Simulation summary

According to HSE, YTlTe2 (R-3m, #166) has a calculated energy gap of 1.15 eV.
According to LDA, CaSrF2 (R-3m, #166) has a D(E) averaged from about 0.2 eV below to about 0.2 eV above E_F of 0.479 states/eV per atom, an avg. Fermi velocity v_F of 2.524 10⁵ m/s, a modulus of rigidity (Hill average) of 22.94 GPa, an E_VRH of 60.35 GPa, an elastic stiffness constant C11 of 88.19 GPa and an elastic stiffness constant C12 of 38.69 GPa.